Simulation summary

compound  space group  system  method  result
Cs2GeCl5Br(100) surface  I4mm  slab thickness = 11.0 Å  DFT-PBEsol  valence band maximum below the vacuum level 6.72 eV
InAlPSb(010) surface  Cc  slab thickness = 17.0 Å  DFT (LDA)  theoretical minimum direct band gap 1.088 eV
ScNiCu  I4mm  -  PBEsol+DMFT  theoretical electronic band gap 0.00 eV
Nb2Ni  I4/mcm  -  r2SCAN+rVV10  N(E) within ~0.4 eV of E_F 0.988 states/eV per atom